Computed values

the reaction AlI* → Al* + I* on Al/Rh-terminated RhAl(110) precovered with 7.9 P per nm² (1.01 nm² cell) was studied in harmonic transition-state theory on RPBE//rev-vdW-DF2 (remark: the surface itself rearranges; the layer rearranges into a lower form than its reference; the layer has a lower arrangement that the search missed; counts from the reactant's rearranged layer; the search may have missed a lower arrangement of the layer), where its log10 k$_f$(200 °C) in s⁻¹ equals -2.9, its log10 k$_f$(300 °C) in s⁻¹ equals -0.2 and its log10 k$_f$(400 °C) in s⁻¹ equals 1.6.
Within r2SCAN+rVV10, the band of the Al-N stretch of N bonded to Al and two C (mixed with the motion of the slab's own bonds; symmetric N-C stretch of CH3 bonded to N; one mode per cell) at the reacting site after the step SiMe2(NMe2)2 → SiMe2(NMe2)* + NMe2* on bare α-Al2O3(0001) (1.4 nm² cell) (remark: other bonds also changed, which the equation doesn't show; the product may have lower forms) is found to have an average length of the stretching bonds of 1.820 Å and a longitudinal Cartesian force constant between the bonded atoms of 15.9 eV/Å².
Substitutional La on the Zr site next to a vacancy on the O sublattice (La$_\text{Zr}$–V$_\text{O}$) in zircon-type ZrSiO$_4$ (charge +2, spin 1/2, about C1 symmetry, nucleus: O with 1 Si at 1.65 Å and 2 Zr at 2.19 to 2.29 Å, 2.29 Å from the atom with the most spin) was studied in DD-PBE0 on HSE06 geometries (remark: the defect's images may have set the spin's place), where its isotropic ¹⁷O hyperfine constant A$_{iso}$ equals -50.0 MHz, its electron–nuclear dipolar coupling constant T for ¹⁷O (A∥ = A$_{iso}$ + 2T) equals -51.3 MHz, its quadrupolar coupling constant χ of oxygen-17 equals 3.77 MHz and its Voronoi atomic spin population ρ equals 0.306 electrons.
Within ωB97X-D3(BJ), the gas-phase abstraction Ti(CH3)2Cp2 + CH3 → Ti(CH2)(CH3)Cp2 + CH4 is found to have a ΔS‡ (298 K, 1 bar, doublet path, vs. separated reactants) of -136.2 J/(mol K) and a ΔE$_{ZPE}$ (doublet TS minus separated reactants) of -1.6 kJ/mol.
A P atom (in ClP; bonded to Cl, and to 2 O of the surface) of the adsorbed product of the step O-H* + O-PCl2* → (O)2PCl* + HCl (earlier: PCl3 binds at O-H and loses Cl as HCl) on amorphous SiO2 with 4.1 OH per nm² (coverage 0.69 per nm²) was studied in HSE06 ΔSCF on r2SCAN+rVV10 geometries (remark: not checked against measurements; one small patch, and a learned potential made the glass; the surface is metastable, as it has a lower form; the product may have lower forms), where its P 2p3/2 chemical shift referenced to the phosphorus atom bonded to 3 Cl in the free PCl$_3$ molecule equals -0.52 eV.
the reaction Ru(dmbd)(CO)3* → Ru(CH3C(CH2)C(CH2)CH2)(CO)3* + H* on Ru(10-15) precovered with 5.9 CO per nm² (1.69 nm² cell, dmbd: 2,3-dimethylbutadiene) was studied in harmonic transition-state theory on optB88-vdW//rev-vdW-DF2 (remark: the same calculation in rev-vdW-DF2 missed its lab check on clean surfaces' barriers; any barrier to entering the layer is left out; may be too fast, as any rise to the separated fragments isn't counted), where its log10(s$_r$) at 300 °C, with s$_r$ the reactive sticking coefficient without blocking by the layer equals 0.0.
the gas-phase reaction HfI$_4$ + HCOOH → Hf(HCOO)I$_3$ + HI was studied in PW6B95-D3(BJ)//ωB97X-D3(BJ) (remark: the same calculation in ωB97M-V missed its lab check on transition metals' reaction enthalpies), where its ΔH of reaction at 298 K equals -6.5 kJ/mol.
Within r2SCAN with semicore states, a Ga atom (bonded to 5 O at 1.86 to 2.00 Å) in amorphous Ga-Zn oxide (Ga:Zn = 5:1) (defect-free, quenched sample 3) (remark: such values missed their lab check; a learned potential made the glass) is found to have a ⁷¹Ga quadrupole coupling constant (C_Q) of 23.0 MHz.
Within r2SCAN + T-matrix and Boltzmann transport, a Cr interstitial defect (Cr$_\text{i}$) in 3C-silicon carbide (F$\bar{4}$3m, #216) (q = +1, S = 5/2, without phonon–carrier scattering, n$_{def}$ = 1×10²⁰ cm⁻³) (remark: this method missed its lab check on dopants that give free carriers; the defect's scattering is probably a little low; leaves out scattering by the defect's spin or reorientation) is found to have an average rate of phonon scattering by defects at 2 THz of 0.39 ns⁻¹, an average rate of phonon scattering by defects at 3 THz of 2.6 ns⁻¹, an average rate of phonon scattering by defects at 4 THz of 12 ns⁻¹, an average rate of phonon scattering by defects at 6 THz of 210 ns⁻¹, an average rate of phonon scattering by defects at 8 THz of 160 ns⁻¹ and an average rate of phonon scattering by defects at 12 THz of 120 ns⁻¹.
Within LAK on r2SCAN geometries, a Ga atom (bonded to 4 O; 3.44 Å from the defect) at interstitial H (charge -1; as H on metal; nearest metals In at 1.8 Å, In at 2.1 Å, Zn at 2.2 Å, Zn at 2.4 Å and Zn at 3.2 Å) in amorphous In-Ga-Zn oxide (In:Ga:Zn = 1:1:4) (remark: such values missed their lab check; a learned potential made the glass; usually not the lowest form at this charge) is found to have a ⁷¹Ga quadrupole coupling constant (C_Q) of -13.8 MHz.
Within DFT (r2SCAN), Ar migration by the interstitial mechanism in Si2N2O (Cmc21) (path: the lowest for long-range travel along one line, charge 0) (remark: not checked against measurements) is found to have a lowest eigenvalue of the saddle-point elastic dipole tensor relative to the orientation-averaged ground state (positive for lattice expansion) of -4.7 eV, an intermediate principal value of the saddle-point elastic dipole tensor relative to the orientation-averaged ground state (positive = expansive) of 0.8 eV and a largest eigenvalue of ΔP$_{ij}$ = P$_{ij}$(saddle) − ⟨P$_{ij}$(ground state)⟩ averaged over orientations (positive for lattice expansion) of 6.7 eV.
Within rev-vdW-DF2, Al adatom on Rh(211) precovered with 5.6 Al atoms per nm² (supercell area of 1.07 nm²) is found to have a sum of net atomic Bader charges over the adsorbate of 1.05 e, a ΔWF on adsorption of -0.14 eV and a highest harmonic vibrational frequency of the adsorbate of 292 cm^-1.